Computed values

Within HSE, the point defect Ir_Ga in zinc-blende GaAs (charge +1, spin 1/2, about C3v symmetry, nucleus: As with 4 Ga at 2.45 to 2.46 Å, 6.22 Å from the atom with the most spin, mean of 3 alike) (remark: sensitive to the k-mesh; rough, as it's sensitive to the k-mesh) is found to have a quadrupole coupling constant e²qQ/h of ⁷⁵As of 12.0 MHz and a quadrupolar asymmetry parameter ηQ of 0.61.